Within RPBE + transition-state theory with a kT/h prefactor, an O vacancy near the interface of SiO$_2$-on-Si(001) (structure model 2) (1.4 Å into the Si from interface 1, total charge 0, reaction: Si-Si + NH3 → Si-NH2 + H-Si) (remark: one path at one site in one model; the bonds that change differ from those named; may include a change elsewhere in the stack; not checked against measurements) is found to have a log10 of the zero-point-corrected forward rate per second (at 125 °C) of 1.1, a log10 of the zero-point-corrected forward rate per second (at 400 °C) of 6.1, a log10 of the zero-point-corrected reverse rate per second (at 125 °C) of 4.2 and a log10 of the zero-point-corrected reverse rate per second (at 400 °C) of 8.0.